Simulation summary

With PET-MAD-S 1.6 (machine-learned potential), we obtain for Si-XII (ε_biax = +2% in the (0001) plane, all other strains zero) a lowest zone-center optical phonon frequency (negative if imaginary) of 151.6 cm-1.
With PBEsol, we obtain for GaN (+2% biaxial strain parallel to (0001)) a lowest zone-center optical phonon frequency (negative if imaginary) of 140.1 cm-1.
With PBEsol, we obtain for ordered Sn₀.₅Si₀.₅O₂ [Cmmm, orthorhombic] (-2% biaxial strain parallel to (001)) a lowest zone-center optical phonon frequency (negative if imaginary) of 120.6 cm-1 and an average ε∞ of 4.009.
With PBEsol, we obtain for half-Heusler GePtTi [F4̄3m, cubic] (ε = +2.4% along [001], all other strain components zero) a lowest zone-center optical phonon frequency (negative if imaginary) of 187.8 cm-1.
Calculations on Al₂As₂GaP [P3m1, trigonal] (under 6 GPa) with PBEsol yield a lowest zone-center optical phonon frequency (negative if imaginary) of 53.79 cm-1 and an average ε∞ of 9.771.
With LDA+U, we obtain for MnPbO4 [Cmmm] a lowest zone-center optical phonon frequency (negative if imaginary) of -106.2 cm-1.
With optB88-vdW, we obtain for 2H-Se₂W (-2.4% biaxial strain parallel to (0001)) a lowest zone-center optical phonon frequency (negative if imaginary) of 22.22 cm-1.
Calculations on ScCu2GaO4 [P-3m1] (-3% biaxial strain in the (0001) plane) with r2SCAN yield a lowest zone-center optical phonon frequency (negative if imaginary) of 53.66 cm-1.
Calculations on 1T-HfS₂ with r2SCAN+rVV10 yield a lowest zone-center optical phonon frequency (negative if imaginary) of 158.2 cm-1.
Calculations on ordered Hg₀.₅Mg₀.₅Te [P6₃mc, hexagonal] with PBE yield a lowest zone-center optical phonon frequency (negative if imaginary) of 17.87 cm-1.
With AM05, we obtain for TiMoN2 [P63/mmc] a lowest zone-center optical phonon frequency (negative if imaginary) of 132.5 cm-1.
With PET-MAD-S 1.6 (machine-learned potential), we obtain for CdZnSeTe [P3m1] (-4.5% uniaxial strain along [1-100], other dimensions held) a lowest zone-center optical phonon frequency (negative if imaginary) of 35.95 cm-1.